## MgZnPI (P3m1), (11-20) surface, 6.4 Å film
DFT-PBE results
electron affinity: 3.5 eV

## indium titanium fluoride (InTiF₄) (P-43m), (110) slab, 7.2 Å film
DFT-PBEsol results
mean distance to the nearest neighbour: 1.942 Å
shortest distance between two atoms: 1.803 Å

## ZrMoP2 (P-6m2), (11-20) surface, 9.9 Å film
DFT-PBEsol results
calculated band gap: 0.0 eV

## Co-Cu compound CoCu (P4/mmm)
WC results
magnetic moment: 0.8 μB per atom

## Hf₃S₄Se₂, two-dimensional (2D) nanosheet
BLYP results
ionization energy: 5.7 eV

## Mo-Co compound Mo₂Co (I4/mcm)
DFT-PBEsol results
volume: 14 Å³ per atom

## Si₂CGe (P6₃mc), B-on-C substitution (BC), 1 in 8
DFT-PBE results
lattice constant a: 3.467 Å
lattice constant c: 11.96 Å
mean distance from the doped site to its 4 nearest neighbours: 2.057 Å
change in volume per atom: 1.095 %

## GeSi₄C(010) surface (Imm2), 7.2 Å film
DFT-PBEsol results
work function: 4.9 eV

## Ga₂InAsSb₂ (P3m1), neutral As-on-Ga antisite (AsGa) (next to 4 Sb), 24-atom cell
DFT-PBEsol results
mean outward shift of the defect site's first shell of neighbours: 0.098 Å
largest shift of a host atom: 0.120 Å

## antifluorite Li₂Se, neutral Se-site vacancy (VSe), 48-atom cell, Se-rich
DFT-PBE results
formation energy: 4.5 eV

## CdI2-type FeCl₂, two-dimensional (2D) nanosheet, 3 layers
rev-vdW-DF2 results
density of states within about 0.2 eV of the Fermi level: 0.803 states/eV per atom
spin polarisation near the Fermi level: -100 %
largest spin moment on one atom: 3.498 μB

## TlTi5Se8 (C2/m), neutral Tl interstitial, 28-atom cell
DFT-r2SCAN results
density of states within about 0.4 eV of the Fermi level: 0.615 states/eV per atom